transition-state theory on r2SCAN+rVV10 (no better than guessing on published processes) gives the initial uptake of tricarbonyl(cycloheptatriene)molybdenum after the inhibitor (dimethylamino)trimethylsilane (100 Pa; a layer with a one-molecule gap in each cell wherever it stays) on bare W(110) versus amorphous Si3N4 with 4.3 NH2 and 4.3 NH per nm² (precursor pressure of 10 Pa) (remark: this method missed its lab check on sticking probabilities; first steps on ideal surfaces, not a film's selectivity; one patch of a glass that a learned potential made; the slab has a lower form; this approach missed its lab check on selectivity; uptake on W(110) may be too high) a log10 of the ratio of the uptake rate on W(110) to that on Si3N4 at 150 °C of 13.5, a log10 of the ratio of the uptake rate on W(110) to that on Si3N4 at 250 °C of 12.0 and a log10 of the ratio of the uptake rate on W(110) to that on Si3N4 at 350 °C of 11.0.